Computed values

Task: estimate the optB86b-vdW on r²SCAN geometries result for Ga on Cu's site in CuAl2 (I4/mcm) (rich limits set by the pure elements or spontaneous vacancies, ignoring other compounds) (remark: not checked against measurements).
Answer: solution energy of Ga under Cu-rich conditions, relative to bulk Ga 0.67 eV and solution energy of Ga under Al-rich conditions, relative to bulk Ga 0.19 eV

Q: What does PBEsol on r²SCAN geometries give for silver substituting for nitrogen in Ta2N (P-31m) (lowest-energy inequivalent site) (remark: not checked against measurements)?
A: The solution energy of Ag relative to bulk Ag and N2 is 9.68 eV.

Q: What does r²SCAN+rVV10 give for one Ar atom in amorphous SiBCN with 8 at.% H (Si28B24N54C8H10 model) (deepest energy well in a single cell, centered 3.02 Å from the closest atom of the undisturbed matrix, with a closest contact of 3.02 Å between Ar and H) (remark: not checked against measurements; the glass is a bond-switching model)?
A: The E(host + dissolved gas) − E(host) − E(free gas) is -0.34 eV and the zero-point vibrational energy (ZPVE) correction to the solution energy is 0.01 eV.

Q: What does PBEsol on r²SCAN geometries give for Li on Ta's site in TaC (Fm-3m) (rich limits set by the pure elements or spontaneous vacancies, ignoring other compounds) (remark: not checked against measurements; may not be converged with the cell's size)?
A: The solution energy of Li under Ta-rich conditions, relative to bulk Li is 0.89 eV and the solution energy of Li under C-rich conditions, relative to bulk Li is 0.46 eV.

Q: What does r2SCAN give for Ti on Ni's site in NiSi (Pnma) (rich limits set by the pure elements or spontaneous vacancies, ignoring other compounds) (remark: not checked against measurements)?
A: The solution energy of Ti under Ni-rich conditions, relative to bulk Ti is 1.36 eV and the solution energy of Ti under Si-rich conditions, relative to bulk Ti is 0.41 eV.

Q: What does PBEsol on rescaled r²SCAN geometries give for the V_Ti–B complex in titanium trialuminide (TiAl3) (I4/mmm) (B next to 5 Al and 3 Ti, host Al displaced off the lattice sites, including the vacancy's formation, B taken from α-rhombohedral B, removed Ti referred to the pure element) (remark: not checked against measurements; a site further from the vacancy may bind it more)?
A: The solution energy without ZPE correction is 3.32 eV.

Task: estimate the r²SCAN on r²SCAN+rVV10 geometries result for one CO2 molecule in Si30C10O55H30 model of organosilicate glass (SiCOH) with a methyl-to-silicon ratio of 1:3 (deepest energy well in a single cell, centered 2.87 Å from the closest atom of the undisturbed matrix, with a closest contact of 2.83 Å between O and H) (remark: not checked against measurements; the glass is a bond-switching model).
Answer: E(host + dissolved gas) − E(host) − E(free gas) -0.16 eV

Q: What does rev-vdW-DF2 on r²SCAN+rVV10 geometries give for one Ne atom in non-crystalline Nb2O5 (deepest energy well in a single cell, centered 2.75 Å from the closest atom of the undisturbed matrix, with a closest contact of 2.81 Å between Ne and O) (remark: not checked against measurements; a learned potential made the glass)?
A: The E(host + dissolved gas) − E(host) − E(free gas) is -0.04 eV.

Q: What does r2SCAN give for the Ti_{Re} defect in rhenium (Re) (P6_3/mmc) (remark: not checked against measurements)?
A: The E_sol(Ti) vs. bulk Ti is 0.25 eV.

Task: estimate the r2SCAN result for the V_Ti–F complex in titanium monosilicide (TiSi) (Pnma) (F with 3 Ti and 3 Si neighbors, including Ti vacancy formation, chemical potentials from gaseous F2 for F and the pure element for Ti) (remark: not checked against measurements).
Answer: solution energy without ZPE correction 1.41 eV and heat of solution with zero-point correction 1.43 eV

Task: estimate the r²SCAN on r²SCAN+rVV10 geometries result for one H2O molecule in non-crystalline Sc2O3 (deepest energy well in a single cell, centered 1.58 Å from the closest atom of the undisturbed matrix, with a closest contact of 1.40 Å between H and O) (remark: not checked against measurements; a learned potential made the glass; bonds of the glass change; for the intact gas, which may also react with the glass).
Answer: E(host + dissolved gas) − E(host) − E(free gas) -0.26 eV

Task: estimate the RPBE on rescaled r²SCAN geometries result for the V_Ti–S complex in titanium nitride (TiN) (Fm-3m) (S adjacent to 2 N, relative to the defect-free crystal and gas-phase S2, pure Ti as reservoir for the removed Ti) (remark: not checked against measurements).
Answer: solution energy without ZPE correction 7.38 eV and solution energy including r2SCAN zero-point energy 7.43 eV

Q: What does PBEsol on r²SCAN geometries give for the Co_{i} defect in tantalum nitride (TaN) (P-6m2) (remark: not checked against measurements)?
A: The E_sol(Co) vs. bulk Co is 6.30 eV.

Q: What does rev-vdW-DF2 on r²SCAN+rVV10 geometries give for one triplet O2 molecule in normal-density SiO2 continuous random network generated by bond switching (lowest-energy interstitial site of one cell, centre 3.25 Å from the nearest pristine host atom, shortest nonbonded contact O···O 3.19 Å) (remark: not checked against measurements; the glass is a bond-switching model; the search can miss sites where the gas takes an electron or reacts)?
A: The E(host + dissolved gas) − E(host) − E(free gas) is -0.26 eV.

Q: What does r2SCAN give for Ta interstitial in a-Ta50C25N25 (relaxed from the largest voids, site-averaged) (remark: not checked against measurements; a learned potential made the glass; the glass settled further at some sites)?
A: The insertion energy relative to bulk Ta is -0.23 eV.

Task: estimate the r²SCAN+rVV10 on r²SCAN geometries result for Ru interstitial in a-Si4O5N2 (+1 charge state, Fermi level at the middle of the gap, averaged over supercells using the most stable site in each) (remark: not checked against measurements; a learned potential made the glass).
Answer: insertion energy relative to bulk Ru 3.47 eV and E_sol vs. isolated Ru atom -3.20 eV

Task: estimate the PBEsol on r²SCAN geometries result for the Ag_{W} defect in tungsten mononitride (WN) (Pm-3m) (rich conditions defined by equilibrium with the elemental solids or by vacancy formation energies falling to zero, other intermetallic or compound phases disregarded) (remark: not checked against measurements).
Answer: solution energy of Ag under W-rich conditions, relative to bulk Ag 4.66 eV and solution energy of Ag under N-rich conditions, relative to bulk Ag 3.56 eV

Task: estimate the r²SCAN+rVV10 on rescaled r²SCAN geometries result for B trapped at a vacancy of Al in TiAl (P4/mmm) (B next to 8 Ti and 4 Al, including the vacancy's formation, B taken from α-rhombohedral B, removed Al referred to the pure element) (remark: not checked against measurements; run without spin, though r2SCAN would give the crystal moments).
Answer: solution energy without ZPE correction 1.76 eV

Task: estimate the RPBE on r²SCAN geometries result for the Au_{Si} defect in cobalt disilicide (CoSi2) (Fm-3m) (remark: not checked against measurements).
Answer: solution energy of Au relative to bulk Au and bulk Si 2.07 eV

Task: estimate the PBEsol on rescaled r²SCAN geometries result for the F–vacancy complex in rhodium (Rh) (Fm-3m) (F coordination: 9 Rh, incl. E_f(vacancy), F source: HF, H2 released) (remark: not checked against measurements).
Answer: solution energy without ZPE correction 4.36 eV and solution energy including r2SCAN zero-point energy 4.27 eV

Task: estimate the RPBE result for the N–vacancy complex in cobalt (Co) (P6_3/mmc) (FM, N with 5 Co neighbors, vacancy formation energy included, N chemical potential from NH3/H2) (remark: not checked against measurements).
Answer: solution energy without ZPE correction 3.02 eV and heat of solution with zero-point correction 2.61 eV

Task: estimate the r²SCAN on r²SCAN+rVV10 geometries result for one H2O molecule in borophosphosilicate glass (Si28B6P4O75, B:P:Si = 3:2:14) (deepest energy well in a single cell, centered 2.81 Å from the closest atom of the undisturbed matrix, with a closest contact of 1.88 Å between H and O) (remark: not checked against measurements; the glass is a bond-switching model).
Answer: E(host + dissolved gas) − E(host) − E(free gas) -0.50 eV

Task: estimate the PBEsol on rescaled r²SCAN geometries result for the Cl–vacancy complex in tungsten (W) (Im-3m) (Cl coordinated by 9 W, vacancy formation energy included, Cl referenced to gas-phase Cl2) (remark: not checked against measurements).
Answer: solution energy without ZPE correction 3.82 eV and solution energy including r2SCAN zero-point energy 3.84 eV

Q: What does PBEsol on r²SCAN geometries give for Rb interstitial in a-Al2O3 (+1 charge state, Fermi level at the middle of the gap, averaged over supercells using the most stable site in each) (remark: not checked against measurements; a learned potential made the glass)?
A: The insertion energy relative to bulk Rb is -0.71 eV and the E_sol vs. isolated Rb atom is -1.54 eV.

Q: What does HSE06 on r²SCAN geometries give for an extra In atom in amorphous Al2O3 (charge +3, Fermi level at mid-gap, mean over cells' lowest sites) (remark: not checked against measurements; a learned potential made the glass)?
A: The E_sol vs. isolated In atom is -0.67 eV.

Task: estimate the optB86b-vdW on r²SCAN geometries result for the Co_{Zr} defect in zirconium nitride (ZrN) (Fm-3m) (rich conditions defined by equilibrium with the elemental solids or by vacancy formation energies falling to zero, other intermetallic or compound phases disregarded) (remark: not checked against measurements).
Answer: solution energy of Co under Zr-rich conditions, relative to bulk Co 3.87 eV and solution energy of Co under N-rich conditions, relative to bulk Co 1.05 eV

Task: estimate the r2SCAN result for the Zn_{Al} defect in AlTiN2 (I4_1/amd) (ordered alloy) (remark: not checked against measurements).
Answer: solution energy of Zn relative to bulk Zn and bulk Al 2.30 eV

Task: estimate the r2SCAN result for an extra Al atom in PSG with P:Si = 1:8 (q = 0, ensemble mean over amorphous models, lowest-energy site in each) (remark: not checked against measurements; the glass is a bond-switching model; charge or spin leaves the guest in some cells).
Answer: insertion energy relative to bulk Al -1.54 eV and E_sol vs. isolated Al atom -5.13 eV

Q: What does PBEsol on r²SCAN geometries give for an extra La atom in organosilicate glass (SiCOH) with one methyl group to each Si (charge 0, mean over cells' lowest sites) (remark: not checked against measurements; the glass is a bond-switching model)?
A: The insertion energy relative to bulk La is 1.32 eV and the E_sol vs. isolated La atom is -3.42 eV.

Q: What does r2SCAN give for interstitial Si in Zr (P63/mmc) (remark: not checked against measurements)?
A: The E_sol(Si) vs. bulk Si is 0.22 eV.

Task: estimate the PBE0-D3(BJ) on r²SCAN+rVV10 geometries result for one N2 molecule in a-SiN:H ([H] = 20 at.%, cell composition Si44N62H26) (deepest energy well in a single cell, centered 2.1 Å from the closest atom of the undisturbed matrix, with a closest contact of 1.99 Å between N and H) (remark: not checked against measurements; the glass is a bond-switching model; for the intact gas, which may also react with the glass).
Answer: E(host + dissolved gas) − E(host) − E(free gas) 0.28 eV

Task: estimate the PBEsol on rescaled r²SCAN geometries result for the V_Mo–Cl complex in AlMo3 (Pm-3n) (Cl coordinated by 3 Al and 6 Mo, vacancy formation energy included, Cl from HCl releasing H2, removed Mo referenced to elemental Mo) (remark: not checked against measurements).
Answer: solution energy without ZPE correction 4.40 eV and solution energy including r2SCAN zero-point energy 4.39 eV